DFT results

According to DFT-PBEsol, Nb2TiVS8 (C2/m) has an average volume per atom of 17.9 Å³ per atom.